Calculated properties

the reaction CH2OH* → CH2* + OH* on N/Ti-terminated TiN(100) by rev-vdW-DF2 → breaking C-O bond distance at the TS 2.24 Å, abs(ν$_{imag}$) at the TS, rigid slab 295 1/cm, net Bader charge of the adsorbate at the transition state -0.88 e, change in forward activation energy on including zero-point energy -0.12 eV
decomposition of adsorbed COH to adsorbed OH and adsorbed atomic carbon on the Ni(111) surface by rev-vdW-DF2 → breaking C-O bond distance at the TS 1.96 Å, abs(ν$_{imag}$) at the TS, rigid slab 310 1/cm, net Bader charge of the adsorbate at the transition state -0.71 e, change in forward activation energy on including zero-point energy -0.05 eV
fragmentation of surface-bound CH$_3$OH into CH$_3$ and OH adsorbates on NiSi(010) (Ni and Si in the terminating layer, unit cell edges b < a < c) by rev-vdW-DF2 → breaking C-O bond distance at the TS 2.13 Å, abs(ν$_{imag}$) at the TS, rigid slab 358 1/cm, net Bader charge of the adsorbate at the transition state -0.52 e, change in forward activation energy on including zero-point energy -0.14 eV
fragmentation of adsorbed CHOH into CH and OH adspecies on Si-terminated NbSi$_2$(10$\bar{1}$2) by rev-vdW-DF2 → breaking C-O bond distance at the TS 1.95 Å, abs(ν$_{imag}$) at the TS, rigid slab 390 1/cm, net Bader charge of the adsorbate at the transition state -1.53 e, change in forward activation energy on including zero-point energy -0.06 eV
dissociation of adsorbed HCO into adsorbed CH and O on Ru(10$\bar{1}$1) by rev-vdW-DF2 → breaking C-O bond distance at the TS 1.90 Å, abs(ν$_{imag}$) at the TS, rigid slab 491 1/cm, net Bader charge of the adsorbate at the transition state -0.98 e, change in forward activation energy on including zero-point energy -0.04 eV
HCO(a) → CH(a) + O(a) on the Al-terminated (110) face of Al$_3$Ta by rev-vdW-DF2 → breaking C-O bond distance at the TS 1.76 Å, abs(ν$_{imag}$) at the TS, rigid slab 331 1/cm, net Bader charge of the adsorbate at the transition state -2.19 e, change in forward activation energy on including zero-point energy -0.04 eV
surface reaction HCO_ads → CH_ads + O_ads on RhAl(110), Al/Rh termination by rev-vdW-DF2 → breaking C-O bond distance at the TS 1.81 Å, abs(ν$_{imag}$) at the TS, rigid slab 456 1/cm, net Bader charge of the adsorbate at the transition state -1.42 e, change in forward activation energy on including zero-point energy -0.07 eV
HCO(a) → CH(a) + O(a) on the Rh(111) surface with a preadsorbed oxygen density of 7.9 atoms/nm², 1.01 nm² cell by rev-vdW-DF2 (remark: the layer rearranges into a higher form than its reference, and a lower one may exist; the search may have missed a lower arrangement of the layer) → breaking C-O bond distance at the TS 1.92 Å, abs(ν$_{imag}$) at the TS, rigid slab 485 1/cm, net Bader charge of the adsorbate at the transition state -0.67 e, change in forward activation energy on including zero-point energy -0.05 eV
breakup of surface-bound CH$_2$C(O)CHC(CH$_2$)O into an adsorbed CH$_2$CCHC(CH$_2$)O fragment and one oxygen adatom on the scandium/silicon-terminated (010) face of ScSi (c the shortest axis, b the longest) by rev-vdW-DF2 → breaking C-O bond distance at the TS 1.81 Å, abs(ν$_{imag}$) at the TS, rigid slab 422 1/cm, net Bader charge of the adsorbate at the transition state -2.90 e, change in forward activation energy on including zero-point energy -0.12 eV
dissociation of adsorbed CO$_2$ into adsorbed CO and O on Mo(321) by rev-vdW-DF2 → breaking C-O bond distance at the TS 1.65 Å, abs(ν$_{imag}$) at the TS, rigid slab 353 1/cm, net Bader charge of the adsorbate at the transition state -1.59 e, change in forward activation energy on including zero-point energy -0.04 eV
elementary step CH$_3$O* → CH$_3$* + O* on the Si-terminated (011) surface of IrSi (axes b < a < c) by rev-vdW-DF2 → breaking C-O bond distance at the TS 2.04 Å, abs(ν$_{imag}$) at the TS, rigid slab 502 1/cm, net Bader charge of the adsorbate at the transition state -1.08 e, change in forward activation energy on including zero-point energy -0.12 eV
surface reaction CO(a) → C(a) + O(a) on the Ir(211) facet by rev-vdW-DF2 → breaking C-O bond distance at the TS 1.97 Å, abs(ν$_{imag}$) at the TS, rigid slab 333 1/cm, net Bader charge of the adsorbate at the transition state -1.01 e, change in forward activation energy on including zero-point energy -0.06 eV
dissociation of adsorbed CH$_3$C(O)CHC(CH$_2$)O into adsorbed CH$_3$CCHC(CH$_2$)O and O on Co/Si-terminated CoSi(100) at a preadsorbed Si coverage of 15.4 nm⁻², 1.17 nm² cell by rev-vdW-DF2 (remark: the surface itself rearranges; the layer rearranges into a higher form than its reference, and a lower one may exist) → breaking C-O bond distance at the TS 1.91 Å, abs(ν$_{imag}$) at the TS, rigid slab 345 1/cm, net Bader charge of the adsorbate at the transition state -3.18 e, change in forward activation energy on including zero-point energy -0.09 eV
CH$_2$OH* dissociation to CH$_2$* + OH* on Si-terminated TiSi$_2$ (C54) (111) by rev-vdW-DF2 → breaking C-O bond distance at the TS 1.84 Å, abs(ν$_{imag}$) at the TS, rigid slab 339 1/cm, net Bader charge of the adsorbate at the transition state -0.82 e, change in forward activation energy on including zero-point energy -0.08 eV
the reaction CO* → C* + O* on Si-terminated NiSi2(111) by rev-vdW-DF2 → breaking C-O bond distance at the TS 2.42 Å, abs(ν$_{imag}$) at the TS, rigid slab 261 1/cm, net Bader charge of the adsorbate at the transition state -2.78 e, change in forward activation energy on including zero-point energy -0.05 eV